Simulation summary

According to DFT (PBE), the (0001) facet of Te-I (13.9 Å thin film) (remark: doubtful) has a mean nearest-neighbour distance of 2.820 Å and a minimum atomic pair distance r<sub>min</sub> of 2.742 Å. At the HSEsol level, a (001) film of YbTe (about 12 Å thick, with Cd for the outermost Yb) shows a calculated E<sub>gap</sub> of 0.00 eV.